DFT results

At the PET-OMat-S (machine-learned potential) level, Na₄C₄PN₃ (Fmm2, #42) (remark: doubtful: the cell and its end members may not have kept one structure) shows a mixing enthalpy with respect to Pmmn NaCN and Pmmn NaCP of 51.54 meV atom⁻¹.